Crystal; Symmetry; Method; Result
Li3Mg2RuO6; C2/m; DFT-r2SCAN; "shortest Ru–O distance 1.96 angstrom; shortest Mg–O distance 2.07 angstrom; shortest Li–O distance 2.09 angstrom"
CoAsTe; Pmn2_1; DFT-r2SCAN; "shortest Co–As distance 2.38 angstrom; shortest Co–Te distance 2.51 angstrom"